Calculated properties

* CoAg6Al2 (space group No. 139): r²SCAN crystal density 8.95 g cm⁻³, energy above the convex hull of competing phases 17 meV per atom, atomization energy per atom 3.37 eV per atom, DOS at the Fermi level 0.25 per eV per atom